Calculated properties

C11H12N2O in P21 by r2SCAN+rVV10 => elastic shear modulus 5.1 GPa, tensile modulus 13.6 GPa, Poisson's ratio ν 0.32, crystallographic density Dx 1.38 g/cm³, K 12.4 GPa, A^U 0.84